When Zn3RhCa2 in R-3m, No. 166 is calculated with DFT (r2SCAN), the Ca-3d N(E_F) per eV per Ca atom is 0.62, the Rh-4d N(E_F) per eV per Rh atom is 0.62 and the Zn-3d N(E_F) per eV per Zn atom is 0.011.

We ran r2SCAN+rVV10 on C7H7NO2S in P21/c, No. 14 and found that its number of electrons in occupied 2p states per C atom is 2.8, its normalized first moment of the occupied C 2p projected density of states about the VBM is -4.64 eV, its number of electrons in occupied 1s states per H atom is 0.6, its normalized first moment of the occupied H 1s projected density of states about the VBM is -5.45 eV, its number of electrons in occupied 2p states per O atom is 4.4 and its normalized first moment of the occupied O 2p projected density of states about the VBM is -3.43 eV.

When AuSc6C4 in Cmcm, No. 63 is calculated with DFT (r2SCAN), the ε_1 at 633 nm is 4.7 and the ε″(633 nm) is 15.

We ran DFT (r2SCAN) on YAsSe in P4/nmm, No. 129 and found that its computed energy band gap is 0.00 eV.